Calculations on gas-phase silyl group transfer between AlF3 and Si2Cl6 producing Al(SiCl3)F2 and SiCl3F with ωB97X-D3(BJ) yield a length of the new aluminum–silicon bond in the first reaction product of 2.41 Å, a Mayer bond index for the Al-Si bond formed in the first product of 0.88, a net atomic charge of Al in the first product by Hirshfeld partitioning of 0.64 e, a distance between the newly bonded Si and F atoms in the second product of 1.58 Å, a Mayer bond order between the newly bonded Si and F atoms in the second product of 1.18 and a Hirshfeld atomic charge of Si in the second reaction product of 0.42 e.